Compound	Space group	Method	Remark	Enthalpy of mixing ΔH_mix from the R3̄m end members Zr₅O₈ and Zr₅Se₈ [meV atom⁻¹]
Zr5Se5O3	Cm	MACE-MPA-0 (machine-learned potential)	doubtful: the cell and its end members may not have kept one structure	15.81
Zr₅Se₇O	R3m	BLYP	doubtful: it includes the strain energy of another functional's geometry	-1.508